First-principles data

| Formula | Case | Functional | Remark | Zn 2p core-level binding energy shift relative to the Zn average in the defect-free film [eV] |
|---|---|---|---|---|
| amorphous-phase InGaZnO4 | Zn atom (neighbours O at 1.90, 1.91 and 2.03 Å; H at 1.80 Å; nearest metal Ga at 3.07 Å; 1.8 Å from the defect) at an O vacancy holding one H (charge +1; as H on metal; the missing O was bonded to 1 In, 1 Ga and 1 Zn; nearest metals Zn at 1.9 Å, Ga at 2.0 Å, In at 2.2 Å, Ga at 2.6 Å and Ga at 2.9 Å) | LAK ΔSCF on r2SCAN geometries | not checked against measurements; a learned potential made the glass; without the cell's charged background, about 0.2 eV higher per unit of positive charge | 0.22 |